With ωB97M-V/SMD//B3LYP-D4, we obtain for the intermediate of the NbO(OH)2-ONbO(OH)2 + H3PO4 reaction (Nb2O5 cluster model, Nb–O cleavage, in water) (3 further explicit waters, etchant at 1 mol/L, a path on which the metal first binds the new group; at this point: with the bond whole and a new group other than water on the metal) a Nb-O Wiberg bond order (bond to the leaving group) of 0.85, an intrinsic atomic orbital charge on the central Nb of 1.80 e and an intrinsic atomic orbital charge on the leaving O of -0.76 e.